formula; symmetry; system; functional; result
AcOF; No. 166; -; r²SCAN; net moment 0.00 μB/atom
KGdHfO4; P-421m; (001) surface; the study of adsorption in HSE06 (starting from r2SCAN's structures); adsorption energy of H2O by HSE06 -0.84 eV